DFT results

At the HISS level, a neutral In-on-As antisite (next to 3 Ga and 1 In) in InGa3N2As2 in Pm (32-atom cell) shows a density of states within about 0.4 eV of the Fermi level of 0.143 states/eV per atom.
According to DFT (LDA), Tl_Sn in α-SnO in P4/nmm, No. 129 (5% Tl-doped) has a density of states within about 0.4 eV of the Fermi level of 0.088 states/eV per atom.